Computed values

Al0.67Sc0.33N (wurtzite), Ge content 18.8% of cation sites, compensating cation vacancies 6.25% of cation sites, zero pressure, one Al20Sc16Ge9N48 SQS by r2SCAN+rVV10 (remark: not checked against measurements) → lattice parameter a 3.296 Å, cell parameter c 4.933 Å
single Pt adatom on Si(111), with one CH3 on each top Si atom, allowing chemical reaction with the surface by rev-vdW-DF2 (remark: the same calculation in r2SCAN+rVV10 missed its lab check; includes a reaction with the surface; the program warned about an electronic state) → energy gain on adsorption of an isolated atom, E(slab) + E(free atom) − E(adatom/slab) 4.03 eV
alpha-Al2O3 in R-3c, C on Al's site next to Zn on Al's site, charge 0, atom: C with 3 O at 1.28 to 1.32 Å, part of the defect by r2SCAN ΔSCF (remark: such values missed their lab check) → initial-state term of ΔE_B(C 1s) (reference: C on the Al site, defect charge +1) -0.50 eV
TiN(001)/a-Al2O3/TiN(001) stack with 5.2 extra O atoms per nm², Al atom (bonded to 5 O at 1.76 to 2.00 Å; 2.2 Å from the defect's centre; 4.0 Å into the amorphous Al2O3 from the electrode's outer plane) at an O vacancy (3.9 Å into the amorphous Al2O3 from the electrode's outer plane) in a stack by r2SCAN ΔSCF (remark: atoms' shifts narrowly missed their lab check; one small model of the interface; the stack has a lower, rebuilt form; the frozen core made Al's shifts 12% off in test molecules) → Al 2p BE shift vs. the same atom without the defect 0.36 eV
gaseous [ZrF4]2 by PBE0-D3(BJ) → magnitude of the dipole moment 0.01 D, energy of the highest-lying occupied molecular orbital -12.19 eV, theoretical frontier orbital energy gap 10.36 eV, zero-point correction 46.1 kJ/mol, standard molar entropy S°_m(298 K) 497 J/(mol K), harmonic frequency of the strongest IR band 680 cm^-1
gas-phase reaction Se(NMe2)2 → SeH(NMe2) + MeN=CH2 by PBE0-D3(BJ) (remark: not checked against measurements) → single-step barrier height in enthalpy at 298 K 185.0 kJ/mol, single-step entropy of activation, ΔS‡, at 298 K and 1 bar 14 J/(mol K)
the aqueous cleavage of the Si-Ge bond of SiH(GeH3)(SiH3)-GeH3 (a cluster model of SiGe) by water, 3 further explicit waters, in pure water, associative path by ωB97M-V/C-PCM//B3LYP-D4 (remark: this method missed its lab check; rough, as its top isn't a saddle; ωB97M-V's barriers for Ge and SiGe are far above those from measured etch rates) → Gibbs free energy barrier at 25 °C (largest rise from the reactants or any preceding minimum) 136.0 kJ/mol, base-10 logarithm of the per-bond Eyring rate (s⁻¹) in neat water at 25 °C -11.0
gas-phase reaction SbCl3(OH2) → SbCl3 + H2O by CCSD(T)//PBE0-D3(BJ) (remark: not checked against measurements; a ligand is only loosely held) → bond-breaking enthalpy at 298 K 25.7 kJ/mol